Within HSE06, neutral Al_{P} (site 2 of 2) in orthorhombic Al5P3Sb2 (Imm2, orthorhombic) (50-atom supercell, elemental reference states) (remark: doubtful: it includes the strain energy of another functional's geometry) is found to have a formation energy of 4.19 eV.